Calculated properties

r²SCAN gives copper substituting for zinc in Cd3ZnS3Te (Cm) (1 of 4 replaced) a unit cell dimension a of 15.71 Å, a b-axis lattice constant of 4.055 Å, a cell length c of 7.294 Å, an average nearest-neighbor distance at the 4-coordinate dopant site of 2.414 Å and a volumetric strain based on volume per atom of -1.259 %.
GGA-PBEsol gives In2Al4N3P3 (P3m1) a calculated highest occupied to lowest unoccupied eigenvalue gap of 0.000 eV.
SevenNet-0 (machine-learned potential) predicts that CdAlAsS (R3m) has a volume of 24 Å³ per atom.
GGA-PBEsol predicts that the (0 1 0) La2IrPd surface (P2_1/m) (film 4.4 angstroms in thickness) has a work function Φ of 2.4 eV.